DFT results

Within r2SCAN, PbSc3Te6 (R-3) is found to have a volume of 34 Å³ per atom.
monoclinic MgZr4N6 (C2/c) was studied in r2SCAN, where its net moment equals 0.0 μB per atom.
tetragonal MoGeSi (P4/nmm) was studied in r2SCAN, where its shear modulus equals 141 GPa and its Young's modulus equals 337 GPa.
hexagonal ScGaS3 (P61) was studied in r2SCAN, where its density equals 2.94 g/cm³, its energy above competing phases equals 73 meV/atom and its cohesive energy equals 4.58 eV/atom.